Calculated properties

When ZrO2 (polar orthorhombic, No. 29) doped with La on 3.12% of cation sites and H on 1.56% of anion sites (fully relaxed, single Zr31LaO63H SQS) is calculated with DFT (LDA) (remark: not checked against measurements), the a-axis lattice constant is 5.222 Å, the unit-cell dimension along the b axis is 5.033 Å and the c lattice parameter is 5.049 Å. When the band of the symmetric In-C stretch of CH3 bonded to In (one mode per cell) at the reacting site after the step InMe3 → InMe2* + Me* on clean Ru(0001) (1.0 nm² supercell) is calculated with r2SCAN+rVV10 (remark: not checked against measurements; the product may have lower forms), the absolute IR intensity A per cell (E-field perpendicular to the surface) is 4.2 km/mol. When the step MoBr4* + B* → MoBr3* + BBr* on Mo(110) with a preadsorbed B coverage of 23.2 nm⁻² (1.12 nm² surface supercell) is calculated with harmonic transition-state theory on optB88-vdW//rev-vdW-DF2 (remark: the same calculation in rev-vdW-DF2 missed its lab check on clean surfaces' barriers; the path may rise further; only an estimate, as no saddle converged; may be too fast, as any rise to the separated fragments isn't counted), the log10 of the forward reaction rate per site in s⁻¹ at unit coverages and 200 °C is 5.8, the log10 of the forward reaction rate per site in s⁻¹ at unit coverages and 300 °C is 6.9 and the log10 of the forward reaction rate per site in s⁻¹ at unit coverages and 400 °C is 7.7. We ran DFT-r2SCAN on Nb_i in amorphous NbN (initially placed in the largest voids and relaxed, averaged over sites) (remark: this method missed its lab check; a learned potential made the glass; the glass settled further at some sites; other atoms move most in some hops; single hops understate the barrier to diffusion) and found that its lowest single-hop migration barrier is 2.14 eV.